Simulation summary

Compound & Symmetry & Case & Functional & Remark & Result \\
\hline
InGaAl4P6 & P3m1 & neutral aluminum-on-indium antisite, 48-site supercell & DFT-LDA & - & calculated widest band gap in the vicinity of the Fermi level 1.211 eV; calculated HOMO-LUMO gap 1.211 eV \\
V2CrGaO6 & R3 & neutral vanadium self-interstitial, 40-site supercell & HSE & doubtful & calculated widest band gap in the vicinity of the Fermi level 0.564 eV \\